According to SevenNet-0 (machine-learned potential), Sc3AlO6 (R3, no. 146) has a bulk modulus B of 181 GPa.